With r2SCAN+rVV10, we obtain for a surface Hf atom (bonded to 5 O, and to O of the adsorbate; 1.9 Å below the adsorbate-free surface's top heavy atom) beside reacted EtOH (split into C2H5O (on Hf) and H (on O)) on clean surface of HfO2 in the amorphous phase (adsorption density 0.84 nm⁻²) (remark: one small patch, and a learned potential made the glass; other products may be lower) a minimum bond distance r_min(Hf–O) of 1.98 Å, a maximum bond distance r_max(Hf–O) of 2.26 Å and a surface–adsorbate Hf–O bond length of 2.00 Å.